Simulation summary

[Ga(OH)(H2O)5]²⁺(aq), octahedral coordination, spin singlet | ωB97M-V/SMD//B3LYP-D4 with no outer waters | Wiberg bond index (WBI) between Ga and the hydroxo ligand: 0.69 | min. Ga–O(aqua) Wiberg bond order (WBO): 0.36 | WBI_max(Ga–OH₂): 0.37
thermal ALD of Ir on Ir(111) from Ir(Me-amd)(CO)2, then chd, doses: 10 Pa for 2 s then 100 Pa for 10 s, with 5 s purges, Me-amd: N,N'-dimethylacetamidinate, chd: 1,3-cyclohexadiene | a mean-field microkinetic model on RPBE//rev-vdW-DF2 (worse than guessing on published processes) (remark: this model missed its lab check; the model has no sink for the precursor's carbon, so any that stays limits growth; no growth of Ir, with solid C favoured; that may be false, as this functional puts deposition too far uphill; not yet steady) | net Ir deposition per ALD cycle at 100 °C: 0.0085 atoms/nm²
otherwise H-passivated (110) surface of Si, gain peak (mostly the Si-H stretch of SiH bonded to three Si) in the infrared difference spectrum (after less before, reacting groups only, field normal to the surface, 20 cm-1 line width) of the step SiH2Cl2(g) → SiH2Cl* + Cl* (at two bonded surface atoms (bare Ge and bare Ge)), A_cell = 1.3 nm² | r2SCAN+rVV10 (remark: the product may have lower forms) | harmonic vibrational wavenumber ν̃: 2180 cm^-1
a-InGaZnO (In:Ga:Zn = 4:2:3), O atom (bonded to 1 Ga and 3 Zn; 3.93 Å from the defect) at an O vacancy holding two H (charge +2; as one H on metal and a hydroxyl; the missing O was bonded to 2 In and 2 Ga; nearest metals Ga at 1.8 Å, Ga at 2.2 Å, In at 2.4 Å, In at 2.5 Å and Zn at 3.5 Å) | r²SCAN (remark: such values missed their lab check; a learned potential made the glass) | ¹⁷O QCC (C_Q): 4.36 MHz | EFG asymmetry parameter η: 0.72
gas-phase dissociative electron attachment e⁻ + Ru(allyl)Br(CO)3 → RuBr(CO)3 + allyl⁻ | PBE0-D3(BJ)//ωB97X-D3(BJ) (remark: not checked against measurements) | Eth (thermochemical, 0 K): 2.07 eV
the gas-phase dissociation SbCl2(NCO) → SbCl2 + NCO | CCSD(T)//ωB97X-D3(BJ) (remark: not checked against measurements) | 0 K bond dissociation energy: 3.41 eV
HfO2 (Pca21), Al on Hf's site, charge 0, spin 1/2, about C1 symmetry, nucleus: O with 3 Hf at 2.01 to 2.22 Å, 2.67 Å from the atom with the most spin | HSE06 (remark: a lower, rearranged state exists; the electron may be partly the host's own) | atomic p spin population ρp (PAW sphere): 0.047 electrons
surface-bound (CH3)3CN on the (111) facet of molybdenum, lateral cell area: 1.55 nm² | optB88-vdW//rev-vdW-DF2 (remark: not checked against measurements) | ΔEf per adsorbate at θ = 4.5 nm⁻² (ref. CH4(g), NH3(g), H2(g)): 2.04 eV
O-O dimer formed by self-trapped holes (peroxide, defect charge +2) in a-InGaZnO4 at a reduced mass density of 5.53 g/cm³, on atoms within a few Å of an O site at the top of the valence band, originally bonded to Ga at 2.00 Å, Zn at 2.06 Å, In at 2.08 Å, In at 2.16 Å | HISS (remark: a learned potential made the glass; not checked against measurements, and a related check on crystals missed; one site in one model; includes a lasting rearrangement of the glass) | Ec − ε(0/+2): 2.43 eV | ε(0/+2) − Ev: 1.02 eV
surface-bound PF3 on the (111) facet of nickel, lateral cell area: 0.85 nm² | rev-vdW-DF2 (remark: not checked against measurements) | average E_ads at 1.2 adsorbates/nm², negative for exothermic adsorption: -1.43 eV | average E_ads at 2.4 adsorbates/nm², negative for exothermic adsorption: -1.45 eV | average E_ads at 3.5 adsorbates/nm², negative for exothermic adsorption: -1.46 eV | average E_ads at 4.7 adsorbates/nm², negative for exothermic adsorption: -1.48 eV | average E_ads at 5.9 adsorbates/nm², negative for exothermic adsorption: -1.02 eV
aqueous half-reaction [RuF2(OH)2(H2O)2] + H⁺ + e⁻ ⇌ [RuF2(OH)(H2O)3] | r2SCAN-D4/SMD//B3LYP-D4 with 12 explicit outer waters (remark: the method's mean absolute error on like measurements is 0.30 V) | standard reduction potential on the SHE scale: 0.36 V
L12 NbRu3 | r²SCAN (remark: not checked against measurements) | SF,open/SF,total: 42 % | fraction of the total Fermi surface area in closed hole pockets: 53 % | fraction of the total Fermi surface area in closed electron pockets: 6 %
thermal ALD of Ru on Ru(0001) from Ru(dmpd)2, then CH3CH2I, then H2, doses: 10 Pa for 2 s then 100 Pa for 10 s then 100 Pa for 10 s, with 5 s purges, dmpd: 2,4-dimethylpentadienyl | a mean-field microkinetic model on rev-vdW-DF2 (worse than guessing on published processes) (remark: this model missed its lab check; the model has no sink for the precursor's carbon, so any that stays limits growth; no growth of Ru, with solid C favoured; that may be false, as this functional puts deposition too far uphill; not yet steady) | net Ru deposition per ALD cycle at 100 °C: 0.059 atoms/nm²
the aqueous oxidation of the Si-Si bond of SiF-Si across the dimer of a nine-atom cage cut from Si(100) and capped with H (a cluster model of silicon) by H2O2, 3 further explicit waters, etchant at 1 mol/L, multistep oxidation | PBE0-D3(BJ)/SMD//B3LYP-D4 (remark: this method missed its lab check) | relative Gibbs energy of the pre-reactive complex (25 °C, separated reactants as zero): 30.6 kJ mol⁻¹ | free energy of the adduct intermediate relative to the isolated reactants at 25 °C: 64.3 kJ mol⁻¹ | Gibbs energy at 25 °C of the 2nd TS (forming bond Si–O, breaking bonds Si–Si and O–O, 2 hydrogen transfers) minus that of the separated reactants: 71.6 kJ mol⁻¹ | ΔG of the product complex vs. separated reactants (25 °C): -461.7 kJ mol⁻¹
reactant complex of the gas-phase protolysis Cu(iPr-amd) + N2H4 → Cu(NH2NH) + HiPr-amd, singlet; HiPr-amd: N,N'-diisopropylacetamidine, iPr-amd: N,N'-diisopropylacetamidinate | ωB97X-D3(BJ) | Cu–N distance (bond broken in the reaction): 1.88 Å | Mayer bond order of the Cu–N bond broken in the reaction: 0.77 | H–N distance (bond broken in the reaction): 1.02 Å | Mayer bond order of the H–N bond broken in the reaction: 0.98 | Cu–N distance (bond formed in the reaction): 1.95 Å | Mayer bond order of the new Cu–N bond made by the reaction: 0.58
anatase TiO2 with 1 Ca for Ti and 2 Ta for Ti in 8 formula units, lowest arrangement found, stress-free, space group P1, the ideal anatase cell's axes a ≤ b, single domain at 0 K and fixed strain | LDA (remark: the same calculation in r2SCAN+rVV10 missed its lab check; the cell is polar, so this may be a frozen ferroelectric's response) | minimum principal static relative permittivity: 20.3 | principal static dielectric constant ε2 (ε1 ≤ ε2 ≤ ε3): 39.2 | static relative permittivity εr (maximum principal value): 72.4
Si dangling bond back-bonded to two O atoms and one Si atom near the SiO2/Si0.75Ge0.25(110) interface (Si0.75Ge0.25 strained to Si), 1.4 Å into the amorphous SiO2 from interface 1, total charge 0, reaction: Si-H + H′2 → Si-H′ + HH′ | HSE06 (remark: one path at one site in one model; this method missed its lab check) | forward reaction barrier: 1.98 eV | Ea,rev: 2.41 eV | EFS − EIS: -0.43 eV
gas-phase dissociative electron attachment e⁻ + TiH(NHMe)3 → Ti(NHMe)3 + H⁻ | r2SCAN-D4//ωB97X-D3(BJ) (remark: not checked against measurements) | Eth (thermochemical, 0 K): 2.12 eV
P42/nmc tetragonal ZrO2, Nd on 6.25% of cation sites, compensating O vacancies on 1.56% of O sites, no applied stress, one SQS realization with cell contents Zr30Nd2O63 | r2SCAN+rVV10 (remark: the cell is held, and may deform if free) | average Born effective charge of Nd: 4.14 e | average Born effective charge of Zr: 5.43 e | average Born effective charge of O: -2.71 e
gas-phase reaction ZnBr2 → ZnBr + Br | ωB97M(2)//PBE0-D3(BJ) | bond dissociation enthalpy at 298 K: 376.5 kJ mol⁻¹
bare TiN(100) surface, reaction Ta(NMe2)5 → Ta(NMe2)4* + NMe2* (Ta(NMe2)5 = pentakis(dimethylamido)tantalum), 1.16 nm² slab cell, gas phase at 10 Pa | transition-state theory on rev-vdW-DF2//r2SCAN+rVV10 (remark: this method missed its lab check on sticking probabilities; crowded by its periodic images; the product can fall back, so it assumes a further step that takes 1 s) | log10(r_net / s⁻¹) per site at 150 °C, competing reactions neglected: -3.8 | log10(r_net / s⁻¹) per site at 250 °C, competing reactions neglected: -6.6 | log10(r_net / s⁻¹) per site at 350 °C, competing reactions neglected: -8.5 | log10(r_net / s⁻¹) per site at 450 °C, competing reactions neglected: -9.8
O vacancy in a stack of amorphous SiO2 sandwiched between Ru(0001) electrodes, with an excess of 1.1 O per nm², N = 10.5×10¹³ cm⁻², 2.0 Å from the electrode's outermost plane at interface 1, site with 1 Ru and 1 Si bonds | PBEsol (remark: one site in one model; only its sign was checked against measurements) | change in the barrier to electrons at the gate electrode (positive when the effective work function goes up): 0.11 eV
e + Si(NCO)4 → NCO + Si(NCO)3+ + 2e (dissociative ionization, gas phase) | B2GP-PLYP-D3(BJ)//ωB97X-D3(BJ) (remark: not checked against measurements) | Eth (thermochemical, 0 K): 12.65 eV
ordered Si0.5Ge0.5 (F-43m, No. 216), lattice Si atom given an initial recoil energy, primary knock-on atom with 4 bonds to Ge, given 20.6 eV of kinetic energy along [-1 -0.72 0.65], 11° from head-on with a bonded neighbor, aimed 0.5 Å wide of the Ge atom 2.4 Å ahead, one 144-atom simulation at 0 K | PBEsol on r2SCAN geometries (remark: not checked against measurements) | trajectory's peak potential energy above that of the defect-free crystal: 14.03 eV